Computed values

Rh₂Th₃B₂C₃(110) surface (I4/mmm) by DFT-r2SCAN => surface energy 1.50 J/m2
GaLaGeO₅ (Pbam) by DFT-HSE06 => theoretical Eg^dir 5.13 eV